We ran a mean-field microkinetic model on optB88-vdW//rev-vdW-DF2 (worse than guessing on published processes) on thermal ALD of Mo on Mo(110) from MoH2(EtCp)2, then H2O (doses: 10 Pa for 2 s then 100 Pa for 10 s, with 5 s purges) (remark: this model missed its lab check; the precursor already loosens a ligand as it lands; the model has no sink for the precursor's carbon, so any that stays limits growth; saturation is unsure, as dense layers rebuild the surface; self-limited growth, with solid MoC favoured) and found that its net Mo growth per cycle (400 °C) is 0.50 atoms/nm².